DFT results

Q: What does PBEsol on r²SCAN geometries give for Mg impurity in divanadium nitride in P3̄1m (chemical potentials bounded by the elemental phases or spontaneous vacancy formation, competing compounds not considered) (remark: the same calculation in r2SCAN missed its lab check)?
A: The activation energy for V-vacancy-mediated diffusion at equilibrium under V-rich conditions, referenced to the most stable site is 5.58 eV and the equilibrium activation energy Q for diffusion via V vacancies in the N-rich limit, measured from its lowest-energy site is 3.89 eV.

Task: estimate the r2SCAN result for Zr impurity in vanadium(III) nitride in P6̄m2 (chemical potentials bounded by the elemental phases or spontaneous vacancy formation, competing compounds not considered) (remark: this method missed its lab check; this route is in doubt).
Answer: activation energy for V-vacancy-mediated diffusion at equilibrium under V-rich conditions, referenced to the most stable site 6.36 eV and equilibrium activation energy Q for diffusion via V vacancies in the N-rich limit, measured from its lowest-energy site 3.65 eV